Calculated properties

gaseous BMe2(OMe) (name: methoxydimethylborane) was studied in ωB97M-V//ωB97X-D3(BJ) (remark: not checked against measurements), where its vertical ionization energy equals 10.40 eV and its adiabatic ionization energy equals 9.58 eV.
Within B2GP-PLYP-D3(BJ)//ωB97X-D3(BJ), gaseous VBr2 (name: vanadium dibromide) (remark: not checked against measurements) is found to have a vertical ionization energy of 9.21 eV, an adiabatic ionization energy of 8.83 eV, a vertical electron affinity of 1.61 eV, an adiabatic electron affinity of 1.75 eV and an anion vertical detachment energy of 1.94 eV.
Within CCSD(T)//ωB97X-D3(BJ), gaseous SnCl2(OH)2 (name: dichlorodihydroxotin) (remark: not checked against measurements) is found to have a vertical ionization energy of 12.13 eV, an adiabatic ionization energy of 11.07 eV, a vertical electron affinity of 0.68 eV, an adiabatic electron affinity of 1.92 eV and an anion vertical detachment energy of 3.50 eV.
Within B2GP-PLYP-D3(BJ)//ωB97X-D3(BJ), gaseous ReH4 (name: rhenium tetrahydride) (remark: not checked against measurements) is found to have a vertical ionization energy of 8.12 eV, an adiabatic ionization energy of 8.15 eV, a vertical electron affinity of 1.25 eV and an adiabatic electron affinity of 1.34 eV.
Within ωB97M-V//ωB97X-D3(BJ), gaseous SnH3(NMe2) (name: (dimethylamido)trihydridotin) (remark: not checked against measurements) is found to have a vertical ionization energy of 8.09 eV and an adiabatic ionization energy of 7.46 eV.
Within PBE0-D3(BJ)//ωB97X-D3(BJ), gaseous YH2(NH2) (name: amidodihydridoyttrium) (remark: not checked against measurements) is found to have a vertical ionization energy of 8.78 eV, an adiabatic ionization energy (the cation is rearranged) of 6.74 eV, a vertical electron affinity of 0.40 eV, an adiabatic electron affinity of 0.65 eV and an anion vertical detachment energy of 0.78 eV.
Within r2SCAN-D4//ωB97X-D3(BJ), gaseous HfCp2(NH2) (name: amidobis(cyclopentadienyl)hafnium) (remark: not checked against measurements) is found to have a vertical ionization energy of 5.43 eV and an adiabatic ionization energy of 5.40 eV.
gaseous PH2(OEt) (name: ethoxyphosphine) was studied in PBE0-D3(BJ)//ωB97X-D3(BJ) (remark: not checked against measurements), where its vertical ionization energy equals 9.73 eV and its adiabatic ionization energy equals 8.60 eV.